Computed values

Cs₂Na₂Tc₂O₃(PO₄)₂ (R32), transition: Néel | HSE06 fit to orders | MFA antiferromagnetic ordering temperature T_N by total-energy mapping with the HSE06 hybrid functional 1508 K | θ_CW (HSE06, fit to magnetic configurations) -1712 K | width of the magnon spectrum from mapping HSE06 energies of magnetic orders onto a spin model 251 meV | spin-wave velocity (HSE06, total-energy mapping) 81.6 km/s
Li₃MnO₂F₂ (Cc), transition: Néel | HSE06 fit to orders | MFA antiferromagnetic ordering temperature T_N by total-energy mapping with the HSE06 hybrid functional 256 K | θ_CW (HSE06, fit to magnetic configurations) 78 K | width of the magnon spectrum from mapping HSE06 energies of magnetic orders onto a spin model 54 meV | spin-wave velocity (HSE06, total-energy mapping) 7.5 km/s
BaMn2N2 (I4/mmm), transition: Néel | HSE06 fit to orders | MFA antiferromagnetic ordering temperature T_N by total-energy mapping with the HSE06 hybrid functional 3048 K | θ_CW (HSE06, fit to magnetic configurations) -5015 K
Mg₂VO₃ (Pmma), transition: Néel | HSE06 fit to orders | MFA antiferromagnetic ordering temperature T_N by total-energy mapping with the HSE06 hybrid functional 1439 K | θ_CW (HSE06, fit to magnetic configurations) -1473 K
CuBeO2 (P42/mmc), transition: Néel | HSE06 fit to orders | MFA antiferromagnetic ordering temperature T_N by total-energy mapping with the HSE06 hybrid functional 59 K | θ_CW (HSE06, fit to magnetic configurations) 14 K | width of the magnon spectrum from mapping HSE06 energies of magnetic orders onto a spin model 63 meV | spin-wave velocity (HSE06, total-energy mapping) 7.8 km/s
AlMo₂(BO₃)₃ (P3̄c1), transition: Néel | HSE06 fit to orders | MFA antiferromagnetic ordering temperature T_N by total-energy mapping with the HSE06 hybrid functional 37 K | θ_CW (HSE06, fit to magnetic configurations) -93 K | width of the magnon spectrum from mapping HSE06 energies of magnetic orders onto a spin model 10 meV | spin-wave velocity (HSE06, total-energy mapping) 3.4 km/s
MnSiO3 (R-3), transition: Néel | HSE06 fit to orders | MFA antiferromagnetic ordering temperature T_N by total-energy mapping with the HSE06 hybrid functional 316 K | θ_CW (HSE06, fit to magnetic configurations) -343 K | width of the magnon spectrum from mapping HSE06 energies of magnetic orders onto a spin model 32 meV | spin-wave velocity (HSE06, total-energy mapping) 10.0 km/s; vs observed: MnSiO3 (triclinic, P-1): Curie-Weiss temperature = -45 K
Sr₃Cu₂Tc₃O₁₀ (P1), transition: Néel | HSE06 fit to orders | MFA antiferromagnetic ordering temperature T_N by total-energy mapping with the HSE06 hybrid functional 1342 K | θ_CW (HSE06, fit to magnetic configurations) -1278 K | width of the magnon spectrum from mapping HSE06 energies of magnetic orders onto a spin model 253 meV | spin-wave velocity (HSE06, total-energy mapping) 79.6 km/s